Calculated properties

monoclinic AsMoP₂SbW (Cm), superlattice with 1/1 periodicity
functional: DFT-r2SCAN
density: 8.698 g/cm³
mean distance to the nearest neighbour: 2.424 Å
lattice constant a: 11.84 Å
lattice constant b: 3.216 Å
lattice constant c: 5.400 Å
β of the conventional cell: 92.16 °

orthorhombic AlIn₃P₂Sb₂ (Pmm2)
functional: DFT-PBEsol
density: 4.957 g/cm³
mean distance to the nearest neighbour: 2.582 Å
lattice constant a: 4.285 Å
lattice constant b: 4.328 Å
lattice constant c: 12.23 Å
mean distance from P to its 2 nearest neighbours: 2.517 Å

monoclinic Ag₂InSn (P2/c), superlattice with 2/2 periodicity
functional: DFT-PBEsol
density: 9.043 g/cm³
mean distance to the nearest neighbour: 2.906 Å
lattice constant a: 4.855 Å
lattice constant b: 6.590 Å
lattice constant c: 5.591 Å
β of the conventional cell: 112.7 °

CoIr (P-3m1), 2 + 2 superlattice
functional: DFT-PBEsol
density: 16.68 g/cm³
mean distance to the nearest neighbour: 2.489 Å
lattice constant a: 2.647 Å
lattice constant c: 8.243 Å
mean distance from Co to its 12 nearest neighbours: 2.568 Å
mean distance from Ir to its 12 nearest neighbours: 2.646 Å

bcc Nb
functional: DFT-PBE
density: 8.506 g/cm³
mean distance to the nearest neighbour: 2.867 Å
lattice constant a: 3.310 Å
mean distance from Nb to its 8 nearest neighbours: 2.867 Å
experiment: density 8.55 g/cm³ (cubic), a = 3.301 Å (bcc, 298 K)

orthorhombic CNNbTa (Pma2), superlattice with 2/2 periodicity
functional: DFT-PBE
density: 11.36 g/cm³
mean distance to the nearest neighbour: 2.213 Å
lattice constant a: 5.466 Å
lattice constant b: 5.269 Å
lattice constant c: 6.086 Å
mean distance from N to its 6 nearest neighbours: 2.231 Å

CrMoNi6 (P21/m), 2 + 2 superlattice
functional: DFT-PBE
remark: not the ground state
density: 9.034 g/cm³
mean distance to the nearest neighbour: 2.479 Å
lattice constant a: 4.408 Å
lattice constant b: 4.164 Å
lattice constant c: 10.02 Å
β of the conventional cell: 90.08 °

hexagonal N₂WZr (P6̄m2), superlattice with 4/4 periodicity
functional: DFT-PBEsol
density: 11.45 g/cm³
mean distance to the nearest neighbour: 2.220 Å
lattice constant a: 2.965 Å
lattice constant c: 23.08 Å
mean distance from W to its 6 nearest neighbours: 2.202 Å
mean distance from Zr to its 6 nearest neighbours: 2.277 Å

tetragonal O₄TaV (I4̄m2)
functional: DFT-PBEsol
density: 6.783 g/cm³
mean distance to the nearest neighbour: 1.975 Å
lattice constant a: 3.872 Å
lattice constant c: 9.661 Å
mean distance from Ta to its 6 nearest neighbours: 1.978 Å

rhombohedral Cd₂HgS₂Se₂Zn (R3m), superlattice with 1/1 periodicity
functional: DFT-PBE
density: 5.568 g/cm³
mean distance to the nearest neighbour: 2.527 Å
lattice constant a: 4.214 Å
lattice constant c: 41.48 Å
mean distance from Hg to its 4 nearest neighbours: 2.642 Å
mean distance from Zn to its 4 nearest neighbours: 2.500 Å

wurtzite HgS
functional: DFT-r2SCAN
density: 7.374 g/cm³
mean distance to the nearest neighbour: 2.569 Å
lattice constant a: 4.201 Å
lattice constant c: 6.854 Å
mean distance from Hg to its 4 nearest neighbours: 2.572 Å
experiment: HgS (red, hexagonal, P3121): density 8.17 g/cm³ (298 K)

orthorhombic CoHfNi (Imma), superlattice with 1/1 periodicity
functional: DFT-PBE
density: 12.01 g/cm³
mean distance to the nearest neighbour: 2.568 Å
lattice constant a: 4.837 Å
lattice constant b: 4.893 Å
lattice constant c: 6.920 Å
mean distance from Ni to its 6 nearest neighbours: 2.432 Å

monoclinic ordered Zr₀.₅Ti₀.₅N (C2/m)
functional: DFT-r2SCAN
density: 6.362 g/cm³
mean distance to the nearest neighbour: 2.161 Å
lattice constant a: 10.38 Å
lattice constant b: 3.133 Å
lattice constant c: 5.444 Å
β of the conventional cell: 99.98 °

hexagonal C₂SnTa (P6₃mc)
functional: DFT-PBEsol
density: 8.896 g/cm³
mean distance to the nearest neighbour: 2.100 Å
lattice constant a: 3.447 Å
lattice constant c: 11.74 Å
mean distance from Sn to its 4 nearest neighbours: 2.190 Å

tetragonal FeMo (P4/nmm), superlattice with 2/2 periodicity
functional: DFT-PBE
remark: not the ground state
density: 9.181 g/cm³
mean distance to the nearest neighbour: 2.580 Å
lattice constant a: 3.077 Å
lattice constant c: 5.800 Å
mean distance from Mo to its 8 nearest neighbours: 2.651 Å
mean distance from Fe to its 8 nearest neighbours: 2.580 Å
experiment: FeMo (P42/mnm): density 9 g/cm³

cubic ordered Hf₀.₅Zr₀.₅Co₂ (F4̄3m), superlattice with 1/1 periodicity
functional: DFT-r2SCAN
density: 10.61 g/cm³
mean distance to the nearest neighbour: 2.542 Å
lattice constant a: 6.814 Å
mean distance from Hf to its 16 nearest neighbours: 2.856 Å
mean distance from Zr to its 16 nearest neighbours: 2.857 Å